Calculated properties

Compound, Symmetry, Case, Method, Remark, Result
orthorhombic Ta3Ru12Ga10Ge(010), Cmmm, -, the study of adsorption in HSE06+D4 (starting from r2SCAN's structures), -, hydrogen adsorption energy E_ads at the HSE06-D4 level -0.25 eV; ΔE_ads(CO) at the HSE06-D4 level -0.36 eV; E_ads(H) − E_ads(CO) (HSE06+D4) 0.11 eV
NaAlGeTe4, I-4, "(100) surface, slab: large", the study of adsorption in HSE06+D4 (starting from r2SCAN+rVV10's structures), -, hydrogen adsorption energy E_ads at the HSE06-D4 level 0.36 eV
monoclinic Rb3Cr7O12(001), C2/m, -, the study of adsorption in HSE06+D4 (starting from r2SCAN's structures), -, hydrogen adsorption energy E_ads at the HSE06-D4 level -0.24 eV
Pd4S, P-421c, (112) surface, the study of adsorption in HSE06+D4 (starting from r2SCAN's structures), -, hydrogen adsorption energy E_ads at the HSE06-D4 level -0.77 eV
trigonal Ni3In2Sb(0001), P3m1, -, the study of adsorption in HSE06+D4 (starting from r2SCAN's structures), -, hydrogen adsorption energy E_ads at the HSE06-D4 level -0.50 eV; sulfur adsorption energy E_ads at the HSE06-D4 level -1.10 eV; HSE06+D4 adsorption energy difference (H minus S) 0.59 eV
rhombohedral Hf2CN(10-14), R-3m, -, the study of adsorption in HSE06+D4 (starting from r2SCAN's structures), -, hydrogen adsorption energy E_ads at the HSE06-D4 level 0.19 eV; nitrogen adsorption energy E_ads at the HSE06-D4 level 0.08 eV; HSE06+D4 adsorption energy difference (H minus N) 0.10 eV
monoclinic Ga7BN8(001), Cm, -, the study of adsorption in HSE06+D4 (starting from r2SCAN's structures), on one of two sides that nearly tie, hydrogen adsorption energy E_ads at the HSE06-D4 level -0.88 eV
tetragonal Si3C4(001), P4_2/mnm, slab: large, the study of adsorption in HSE06+D4 (starting from r2SCAN's structures), -, hydrogen adsorption energy E_ads at the HSE06-D4 level -0.71 eV
trigonal MgAlSbTe(11-20), P3m1, slab: large, the study of adsorption in HSE06+D4 (starting from r2SCAN+rVV10's structures), -, hydrogen adsorption energy E_ads at the HSE06-D4 level 0.46 eV
Hf5C4N, Immm, (010) surface, the study of adsorption in HSE06+D4 (starting from r2SCAN's structures), -, hydrogen adsorption energy E_ads at the HSE06-D4 level -0.36 eV; ΔE_ads(OH) at the HSE06-D4 level -0.86 eV; E_ads(H) − E_ads(OH) (HSE06+D4) 0.50 eV
tetragonal Zr2Si2AsTe(001), P4mm, -, the study of adsorption in HSE06+D4 (starting from r2SCAN's structures), -, hydrogen adsorption energy E_ads at the HSE06-D4 level -0.56 eV
rhombohedral ZrWC2(10-14), R-3m, -, the study of adsorption in HSE06+D4 (starting from r2SCAN's structures), -, hydrogen adsorption energy E_ads at the HSE06-D4 level -0.20 eV; nitrogen adsorption energy E_ads at the HSE06-D4 level -0.52 eV; HSE06+D4 adsorption energy difference (H minus N) 0.32 eV